First-principles data

- CdHg2ZnS4 [Cm], (010) surface, 8.2 Å film: HSE06@PBE calculated direct band gap 2.072 eV
- Ge1 Si1 [#187], (11-20) surface plane, 7.8 Å film with H-terminated surfaces: r²SCAN γ (relative to bulk and molecular H2) 0.240 J m-2
- LuGa3 [Pm-3m], (111) surface, 9.6 Å film: GGA-PBEsol γ_surf 1.2 J m-2
- As1 Fe3 Ni1 Sb7 [#6]: PET-OMat-S (machine-learned potential) volume 20 Å³/atom